According to PBEsol, FeIr2Co (Pmmn) (remark: doubtful) has a net spin moment of 0.60 μ_B/atom.
According to AM05, Ni2CoMg5O8 (P4/mmm) (remark: not the ground state) has a net spin moment of 0.23 μ_B/atom.
At the OFR2 level, Ir2MnTa (P4/mmm) (parallel spins) (remark: doubtful) shows a net spin moment of 0.47 μ_B/atom.
At the PBEsol level, Pt3CoFe2 (Cmmm) shows a net spin moment of 1.46 μ_B/atom.
According to HSE06, NpSi (P21/m) ((100) biaxial strain, ε = +1.5%) has a net spin moment of 0.00 μ_B/atom.
At the HSE12s level, PdFe7 (I4/mmm) (lattice parameters set to Fe7Ni values) shows a net spin moment of 2.62 μ_B/atom.
According to r²SCAN, Pd3Co4Fe3 (P3m1) has a net spin moment of 1.71 μ_B/atom.
According to r2SCAN-L, Ni7Ta (Fm-3m) (+3% [110] uniaxial strain) has a net spin moment of 0.24 μ_B/atom.
At the PBEsol level, VBaO3 (P21/m) shows a net spin moment of 0.20 μ_B/atom.
At the LDA level, OsMnSi2 (P21) (pressure: 12 GPa) shows a net spin moment of 0.00 μ_B/atom.
According to HSE06+D3(BJ), H4CuO2Cl2 (Pmna) (pressure: 7.5 GPa) has a net spin moment of 0.11 μ_B/atom.
According to r²SCAN, Mn2LaBaS5 (P4/mmm) ((001) biaxial strain, ε = -1.5%) has a net spin moment of 0.99 μ_B/atom.
According to TASK, MnN2O2 (P-3m1) has a net spin moment of 0.60 μ_B/atom.
At the BEEF-vdW level, CuAl2-type iron digermanide (strained +1.5% in shear between [110] and [001]) shows a net spin moment of 0.38 μ_B/atom.
According to HSE06, ScNdOS2 (P4/nmm) has a net spin moment of 0.59 μ_B/atom.
At the r2SCAN+D3(BJ) level, VHfBr6 (P-31m) (up-up-down spin configuration) shows a net spin moment of 0.12 μ_B/atom.